Computed values

## wurtzite MgO (P63mc), (11-20) surface, 9.9 Å film
r²SCAN+D4 results
ionization potential: 5.86 eV
experiment: MgO (Fm-3m): ionisation energy = 6.7 eV (MIES)

## (112̄0) ordered MnS₀.₅Se₀.₅ surface (No. 156), 4.0 Å thick
vdW-DF2 results
remark: not the ground state
ionization potential: 4.96 eV

## (001) Te₁₁Se surface (No. 5), 5.9 Å thick
DFT (PBEsol) results
ionization potential: 5.34 eV

## WAsBr, two-dimensional crystal, with +2% equibiaxial strain applied in the sheet plane
DFT (PBEsol) results
remark: doubtful
ionization potential: 5.91 eV

## tin telluride (Sn₃Te₂) (No. 11), (010)-oriented surface, 4.0 Å thick
DFT (PBEsol) results
ionization potential: 4.68 eV

## indium copper oxide (InCu₃O₂) (No. 166), (0001)-oriented surface, 6.5 Å thick
DFT (PBEsol) results
ionization potential: 4.79 eV

## sodium lanthanum cadmium phosphide (NaLaCd₄P₄) (No. 10), (100)-oriented surface, 7.0 Å thick
DFT (PBEsol) results
ionization potential: 4.33 eV

## mercury phosphide (HgP₄) (No. 14), (010)-oriented surface, 7.8 Å thick
DFT-LDA results
ionization potential: 5.09 eV

## HfSSe (No. 12), two-dimensional crystal, 3L
HSE06@PBE results
ionization potential: 6.14 eV

## (110) chalcopyrite SnZnSb₂ surface, 8.8 Å thick
DFT-LDA results
ionization potential: 4.68 eV

## tin oxide (SnO) (No. 31), two-dimensional crystal, 1L
rVV10 results
ionization potential: 5.55 eV
experiment: SnO (P4/nmm): ionisation energy = 4.65 eV (film, p-type, measured in air, photoelectron spectroscopy in air)

## (101̄0) ordered Sn₀.₅Ge₀.₅ surface (No. 186), 11.2 Å thick hydrogen-passivated film
DFT (PBEsol) results
ionization potential: 4.37 eV

## (112̄0) PbSbAsO₆ surface (No. 149), 7.8 Å thick
DFT (PBE) results
ionization potential: 7.21 eV

## sodium bismuth selenide (NaBiSe₂) (No. 160), (112̄0)-oriented surface, 9.8 Å thick
DFT (PBEsol) results
ionization potential: 5.21 eV

## In5P2As3 (R3m), (11-20) surface, 6.5 Å film
DFT (PBE) results
ionization potential: 5.02 eV

## yttrium aluminum nitride (YAlN₂) (No. 160), (112̄0)-oriented surface, 3.4 Å thick
DFT-LDA results
ionization potential: 3.55 eV

## (112̄0) ordered Ga₀.₄Al₀.₆P₀.₈As₀.₂ surface (No. 160), 7.9 Å thick
DFT (PBE) results
ionization potential: 5.48 eV

## (010) Ga₃As₂Sb surface (No. 44), 6.3 Å thick
PBE+D3(BJ) results
ionization potential: 4.58 eV

## (101̄0) 2H-AlN surface, 13.5 Å thick
DFT (PBEsol) results
ionization potential: 5.73 eV
experiment: AlN (P63mc): ionisation energy = 9.5 eV (air-exposed epitaxial film, unchanged after sputter and anneal, synchrotron ARUPS)

## zinc-blende InSb (F-43m), (110) surface, 14.1 Å film
r2SCAN meta-GGA results
ionization potential: 4.75 eV
experiment: ionisation energy = 4.84 eV (single crystal, (110) face, 1x1 surface)

## Hf₃S₅Se (No. 146), two-dimensional crystal, 2L
DFT-LDA results
ionization potential: 6.38 eV

## (010) ordered Hf₀.₅Zr₀.₅O₂ surface (No. 7), 15.0 Å thick
DFT (PBE) results
ionization potential: 7.12 eV

## (100) GeSc₂Te₄ surface (No. 119), 5.9 Å thick
HSE03 results
ionization potential: 5.21 eV

## tin lead sulfide (SnPbS₂), (110)-cut slab, film thickness ~12 Å, {100}-oriented with respect to the parent cubic axes
HSE06@PBE results
ionization potential: 4.48 eV

## (112̄0) HgCaF₂I₂ surface (No. 166), 3.9 Å thick
DFT (PBEsol) results
ionization potential: 6.52 eV

## KSbO3 (R-3), (10-11) surface, 13.6 Å film
r2SCAN meta-GGA results
ionization potential: 5.03 eV

## lime (CaO), (001)-oriented surface, 14.2 Å thick
vdW-DF results
ionization potential: 3.77 eV

## beta-GaSe (P63/mmc), sheet, 4 layers
PBE0@PBE results
ionization potential: 5.92 eV
experiment: GaSe (phase not stated): ionisation energy = 5.4 eV

## (110) Rb₄HCl₃ surface (No. 123), 9.7 Å thick
PBE0@PBE results
ionization potential: 4.96 eV

## MoSSe (No. 186), two-dimensional crystal, 2L
HSE06@PBE results
remark: doubtful
ionization potential: 6.01 eV

## (110) zinc-blende ZnSe surface, 4.0 Å thick
PBE+D4 results
ionization potential: 5.73 eV
experiment: ionisation energy = 6.82 eV ((110) face, photothreshold)

## α-quartz GeO2 (P3221), (0001) surface, 9.6 Å film
HSE06 hybrid DFT results
ionization potential: 9.60 eV